DFT results

According to r2SCAN+rVV10, the HfB2 (10-11) (P6/mmm)/Bi2Se3O10 (110) (C2/c) interface (remark: this method failed a lab check: work of separation) has an ideal work of separation (W_sep) of 2.15 J/m2.
According to HSE06 + spin-orbit coupling, the junction between GaN and In0.3125Al0.25Ga0.4375N, pseudomorphic on In0.3125Al0.25Ga0.4375N(10−10) (remark: this method failed a lab check: barrier for holes) has a barrier height for holes going from GaN to In0.3125Al0.25Ga0.4375N of 0.162 eV.
According to r2SCAN+rVV10 with HSE06 band edges, Fd-3m Mg2GeO4(111) on R-3 CrCl3(0001) has a barrier height for holes going from Mg2GeO4 to CrCl3 of 1.58 eV and a barrier height for electrons going from CrCl3 to Mg2GeO4 of 2.92 eV.
At the r2SCAN+rVV10 level, the Na (100) (Im-3m)/CrB (010) (Cmcm) interface shows a shortest nearest-neighbour distance across the interface of 2.76 Å.
At the r2SCAN+rVV10 level, the Sn (110) (I4_1/amd)/Cu3Ge (001) (Pmmn) interface, lattice match 2 shows an ideal work of separation (W_sep) of 1.55 J/m2, a shortest nearest-neighbour distance across the interface of 2.60 Å and a contact potential difference Φ(Sn) − Φ(Cu3Ge) of -0.194 eV.
At the r2SCAN+rVV10 level, the Pt (111) (Fm-3m)/Al4C3 (0001) (R-3m) interface shows a shortest nearest-neighbour distance across the interface of 2.21 Å and an interface dipole Δ of 2.21 eV.
At the r2SCAN+rVV10 level, the Mg (0001) (P6_3/mmc)/PdCoO2 (01-12) (R-3m) interface shows an ideal work of separation (W_sep) of 2.53 J/m2, a shortest nearest-neighbour distance across the interface of 1.99 Å and a contact potential difference Φ(Mg) − Φ(PdCoO2) of -1.24 eV.
At the r2SCAN+rVV10 level, P-3m1 PtTe2(0001) on Cmcm Ta3N5(001) (remark: this method failed a lab check: work of separation) shows an ideal work of separation (W_sep) of 0.592 J/m2.
According to DFT-r2SCAN, the 4H-SiC–a-La0.7Si0.3O1.65 interface (remark: a learned potential made the glass) has a ρ (insulator) of 5.31 g/cm³ and an insulator ε∞ of 3.63.
According to r2SCAN+rVV10, the ZnS (0001)A (P6_3mc)/La2O3 (0001) (P-3m1) interface has an ideal work of separation (W_sep) of 1.03 J/m2, a shortest nearest-neighbour distance across the interface of 1.99 Å and an interface dipole Δ of 1.76 eV.
At the r2SCAN+rVV10 level, the Tb (10-10) (P6_3/mmc)/Ba3In2O6 (001) (I4/mmm) interface (remark: this method failed a lab check: work of separation) shows an ideal work of separation (W_sep) of 1.78 J/m2.
At the r2SCAN+rVV10 level, the Nb2B3 (010) (Cmcm)/BaSnF6 (11-20) (R-3) interface (remark: this method failed a lab check: work of separation) shows an ideal work of separation (W_sep) of 2.43 J/m2.